First-principles data

r2SCAN+rVV10 gives EuYCl4 in C2/c, no. 15 a magnetic moment per atom of 1.17 μB/atom.
r2SCAN+U gives CdNpO4 in Cmmm, no. 65 a magnetic moment per atom of 0.00 μB/atom.